crystal, space group, case, theory, result
Cu2Al2Te3Se, C2, carriers: holes, "HSE06 with spin-orbit coupling where it matters, at 300 K", HSE06 hole DOS mass 0.52 m0
Y3Cu3P4, R-3m, -, r²SCAN, total magnetic moment per atom 0.00 μB/atom
Sr2Pb3O8, C2/m, -, r²SCAN, density ρ 7.20 g/cm^3; ΔE vs. competing phases -2 meV per atom; crystal binding energy relative to isolated atoms 4.39 eV atom⁻¹
Ta3Ru8Sn5, P4/mmm, compare: mixture, LDA, V_0 (LDA) 15.62 Å³ per atom; LDA-calculated formation enthalpy ΔH_f at 0 K -0.221 eV atom⁻¹